r2SCAN+rVV10 with HSE06 band edges gives GdVO$_{4}$ (100) [I4$_{1}$/amd] covered by Pt (111) [Fm$\bar{3}$m] (remark: this method failed a lab check: a barrier's change between two metals on one substrate; 4f levels left out) an electron barrier of 1.12 eV and a hole barrier of 3.34 eV.

r2SCAN+rVV10 predicts that Na$_{3}$AgO$_{2}$ (110) [Ibam] deposited on Cu$_{2}$CdSiTe$_{4}$ (001) [I$\bar{4}$2m] has a work of separation of 0.711 J/m², a shortest distance across of 1.86 Å and an interface dipole of -1.90 eV.

r2SCAN+rVV10 with HSE06 band edges predicts that Pm-3m NdZn(100) on Pmc21 AlInN2(010) [wurtzite (10-10)] (remark: this method failed a lab check: a barrier's change between two metals on one substrate; 4f levels left out) has an electron barrier of 0.798 eV and a hole barrier of 1.72 eV.

HSE06+SOC predicts that an InSb0.0625P0.9375/CdS heterostructure, strained to InSb0.0625P0.9375 (110) has a hole barrier from the first layer into the second of 1.06 eV, a calculated first layer's gap of 1.11 eV and a calculated second layer's gap of 2.03 eV.

r2SCAN+rVV10 predicts that BaTiF$_{6}$ (11$\bar{2}$0) [R$\bar{3}$m] deposited on CuAlS$_{2}$ (101) [I$\bar{4}$2d] has a work of separation of 0.382 J/m², a shortest distance across of 1.78 Å and an interface dipole of -1.24 eV.

r2SCAN+rVV10 gives CuSn$_{2}$Sb$_{3}$ [#9] a work of adhesion to MgO(001) by r2SCAN+rVV10 of 0.33 J/m².

r2SCAN+rVV10 predicts that Pm-3m ScAl3(100) on P63/mmc Lu(0001), fit 3 has a work of separation of 3.00 J/m², a shortest distance across of 2.85 Å and a contact potential of 0.765 eV.

r2SCAN+rVV10 with HSE06 band edges predicts that the AlP (110) [F$\bar{4}$3m]/GaAs (100) [F$\bar{4}$3m] interface, coincidence cell 2 has a valence offset (film less substrate) of -0.659 eV and a conduction offset (film less substrate) of 0.300 eV.

r2SCAN+rVV10 gives CuAlSe$_{2}$ (110) [I$\bar{4}$2d] deposited on Sr$_{2}$Nb$_{2}$O$_{7}$ (010) [Cmc2$_{1}$] a work of separation of 0.952 J/m², a shortest distance across of 1.81 Å and an interface dipole of 1.57 eV.

r2SCAN gives Co3Hf on amorphous ZrO2 (remark: a learned potential made the glass; this method failed a lab check: effective work function on HfO₂) an effective work function of 4.00 eV.

r2SCAN+rVV10 with HSE06 band edges predicts that PbS (100) [Fm$\bar{3}$m] covered by VN (100) [Fm$\bar{3}$m], coincidence cell 2 (remark: this method failed a lab check: a barrier's change between two metals on one substrate) has a hole barrier of 0.606 eV.

r2SCAN+rVV10 with HSE06 band edges gives the MgF$_{2}$ (110) [P4$_{2}$/mnm]/ZrSe$_{2}$ (0001) [P$\bar{3}$m1] interface a valence offset (film less substrate) of -5.25 eV and a conduction offset (film less substrate) of 3.54 eV.

r2SCAN+rVV10 predicts that Pt$_{2}$Si$_{3}$ (0001) [P6$_{3}$/mmc] deposited on Pd$_{2}$Si (10$\bar{1}$0) [P$\bar{6}$2m], coincidence cell 2 has a work of separation of 2.76 J/m², a shortest distance across of 2.36 Å and a contact potential of -0.410 eV.

r2SCAN+rVV10 predicts that W (100) [Im$\bar{3}$m] deposited on HfZrO$_{4}$ (001) [P$\bar{1}$] [baddeleyite (001)] has a shortest distance across of 1.90 Å and an interface dipole of -0.256 eV.

r2SCAN+rVV10 predicts that Pt (111) [Fm$\bar{3}$m] deposited on PtSe$_{2}$ (0001) [P$\bar{3}$m1] has a work of separation of 1.61 J/m², a shortest distance across of 2.37 Å and a contact potential of 0.865 eV.

r2SCAN+rVV10 with HSE06 band edges predicts that BaZnOS (010) [Cmcm] covered by Ta (110) [Im$\bar{3}$m] (remark: this method failed a lab check: a barrier's change between two metals on one substrate) has an electron barrier of 0.464 eV and a hole barrier of 2.91 eV.

r2SCAN+rVV10 gives Ba$_{2}$MgWO$_{6}$ (110) [Fm$\bar{3}$m] deposited on AlGaAs$_{2}$ (112) [P$\bar{4}$m2] [zincblende (110)] a work of separation of 0.970 J/m², a shortest distance across of 1.80 Å and an interface dipole of -1.62 eV.

r2SCAN+rVV10 with HSE06 band edges predicts that P-3m1 MgCl2(0001) on R-3m B6P(0001) has a valence offset (film less substrate) of -2.14 eV and a conduction offset (film less substrate) of 1.66 eV.

r2SCAN+rVV10 gives MoO$_{3}$ (100) [Pnma] deposited on Cu$_{2}$WS$_{4}$ (001) [I$\bar{4}$2m] a work of separation of 0.314 J/m², a shortest distance across of 3.25 Å and an interface dipole of 1.01 eV.

r2SCAN with HSE06 band edges predicts that Pt$_{3}$Zr/a-ZrO$_{2}$ (remark: a learned potential made the glass; doubtful) has a hole barrier of 3.36 eV.

r2SCAN+rVV10 with HSE06 band edges gives I4/mmm Ba4Sb2O(001) on P63/mmc BN(0001) a valence offset (film less substrate) of 3.57 eV and a conduction offset (film less substrate) of -0.995 eV.

dielectric-dependent PBE0 predicts that a-Al$_{0.7}$Ti$_{0.3}$O$_{1.65}$ deposited on GaN (remark: a learned potential made the glass) has a calculated insulator gap of 6.06 eV.

r2SCAN predicts that Sn on an InGaAs$_{2}$ (001) substrate has an interface energy of 0.455 J/m².

r2SCAN predicts that a Cd$_{2}$Sn$_{2}$Sb$_{3}$N(110) slab [#5] has a surface energy of 0.40 J/m2.